## lutetium monoxide (space group P63/mmc), with the lattice vectors of ScO
r2SCAN results
phonon-limited in-plane resistivity ρab at room temperature: 35.36 μΩ·cm
c-axis resistivity due to electron-phonon scattering at room temperature: 8.973 μΩ·cm
λ: 0.390
average distance an electron travels between collisions at room temperature: 7.510 nm

## TaTi3 (space group I4/mmm)
r2SCAN results
phonon-limited in-plane resistivity ρab at room temperature: 50.61 μΩ·cm
c-axis resistivity due to electron-phonon scattering at room temperature: 41.57 μΩ·cm
λ: 1.185
average distance an electron travels between collisions at room temperature: 1.541 nm